hydrolysis of the Si–H bond of the silicon cluster model SiH(SiH3)2-H in water, 2 further explicit waters, in pure water, direct path with no adduct | DLPNO-CCSD(T)/CBS//B3LYP-D4 plus ωB97M-V/SMD solvation (remark: this method missed its lab check; the change with temperature is unreliable) | log10 of the Eyring rate constant per bond (s⁻¹) in pure water at 80 °C: -12.2 | log10 of the Eyring rate constant per bond (s⁻¹) in pure water at 160 °C: -9.3
amorphous Si3N4 with 4.3×10¹⁴ cm⁻² NH2 and 4.3×10¹⁴ cm⁻² NH, reaction N-H* + Hf(NMe2)4 → N-Hf(NMe2)3* + HNMe2 (Hf(NMe2)4 = tetrakis(dimethylamido)hafnium) at a full inhibitor layer of acetylacetone (enol) (bound by Hacac + NH2* → C5H7O2* + NH3; 3.4 per nm²), less one molecule per cell,, 1.16 nm² cell | r²SCAN+rVV10 (remark: one patch of a glass that a learned potential made; the slab has a lower form) | Bader net atomic charge of the reacting Hf at the saddle point: 2.42 e
aqueous [Zn(OH)(H2O)5]⁺, octahedral, singlet | ωB97M-V/SMD//B3LYP-D4 with no outer waters | intrinsic atomic orbital partial charge on zinc: 1.56 e | average IAO charge per water ligand: 0.06 e | net IAO charge on coordinated hydroxide: -0.84 e | charge of the most positive hydrogen atom in the intrinsic atomic orbital basis: 0.430 e
AlCl3 adsorbed on the clean Ru(0001) surface, coverage 0.99 per nm², intact | rev-vdW-DF2 (remark: the same calculation in r2SCAN+rVV10 missed its lab check; at best metastable, as a reacted form is lower in r2SCAN+rVV10) | E_ads (vs. ½ Al2Cl6): -1.71 eV